Computed values

At the PBE+D3(BJ) level, a nanosheet of GaSe (two layers, turned 180°, Se over Se) shows a cell length a of 3.773 Å, a mean nearest-neighbour distance of 2.468 Å, a thickness between the outermost atoms of 13.45 Å and a center-to-center interlayer distance of 8.609 Å.
At the PBE+D4 level, Hg2Zn2TeSSe2 (R3m) (2 + 2 superlattice) (remark: doubtful: it includes the strain energy of another functional's geometry) shows a heat of formation of -0.35 eV atom⁻¹.
At the LDA level, Ag₅CuIn₂ (Pmm2) shows a density of states N(E) averaged over approximately E_F ± 0.4 eV of 0.324 states/eV per atom.
According to rev-vdW-DF2, TiReS₂Se₂ (P3m1) has a crystallographic density D_x of 6.445 g/cm^3, a mean nearest-neighbour distance of 2.459 Å, a cell length a of 3.350 Å, a lattice constant c of 12.09 Å and an average distance from Se to its 3 nearest neighbors of 2.549 Å.